| Formula | Space group | Functional | Remark | Result |
|---|---|---|---|---|
| CdLi2SiSe2Te2 | No. 42 | MACE-MPA-0 (machine-learned potential) | - | shear modulus (Hill average) 12.00 GPa; Young's modulus (Hill average) 31.45 GPa; Poisson's ratio (Hill average) 0.311; longitudinal speed of sound in a polycrystal 3.214 km/s; transverse speed of sound in a polycrystal 1.684 km/s; elastic Debye temperature 185.0 K |
| calcium cobalt nickel silicide CaCoNiSi2 | No. 74 | SevenNet-0 (machine-learned potential) | - | shear modulus (Hill average) 42.39 GPa; Young's modulus (Hill average) 112.5 GPa; highest zone-centre vibration of the computed cell 357.1 cm⁻¹; energy relative to the I-4m2 order -5.692 meV/atom; Poisson's ratio (Hill average) 0.327; longitudinal speed of sound in a polycrystal 5.937 km/s |
| intermetallic Sr5Pt4 | No. 12 | MACE-MPA-0 (machine-learned potential) | - | shear modulus (Hill average) 18.91 GPa; Young's modulus (Hill average) 48.53 GPa; Poisson's ratio (Hill average) 0.284; longitudinal speed of sound in a polycrystal 2.890 km/s; transverse speed of sound in a polycrystal 1.588 km/s; elastic Debye temperature 169.6 K |
| cobalt palladium nickel silicide CoPd2NiSi4 | No. 6 | MACE-MPA-0 (machine-learned potential) | - | shear modulus (Hill average) 67.81 GPa; Young's modulus (Hill average) 179.1 GPa; Poisson's ratio (Hill average) 0.321; longitudinal speed of sound in a polycrystal 6.106 km/s; transverse speed of sound in a polycrystal 3.138 km/s; elastic Debye temperature 441.1 K |
| chromium copper germanide Cr2Cu3Ge | No. 194 | SevenNet-0 (machine-learned potential) | not the ground state | shear modulus (Hill average) 53.87 GPa; Young's modulus (Hill average) 138.0 GPa; elastic constant C11 200.0 GPa; elastic constant C12 84.07 GPa; elastic constant C13 53.21 GPa; elastic constant C33 173.3 GPa |
| zirconium iron selenide Zr3FeSe6 | No. 148 | PET-OMat-S (machine-learned potential) | - | shear modulus (Hill average) 36.69 GPa; Young's modulus (Hill average) 89.87 GPa; elastic constant C11 112.7 GPa; elastic constant C12 25.79 GPa; elastic constant C13 30.75 GPa; elastic constant C33 91.04 GPa |
| intermetallic Ba2AgAl | No. 160 | MACE-MPA-0 (machine-learned potential) | - | shear modulus (Hill average) 6.80 GPa; Young's modulus (Hill average) 17.54 GPa; elastic constant C11 29.77 GPa; elastic constant C12 8.53 GPa; elastic constant C13 8.47 GPa; elastic constant C33 18.17 GPa |
| SnCs2Cl5Br | No. 107 | PBEsol | - | shear modulus (Hill average) 6.35 GPa; Young's modulus (Hill average) 16.07 GPa; elastic constant C11 20.76 GPa; elastic constant C12 5.43 GPa; elastic constant C13 8.31 GPa |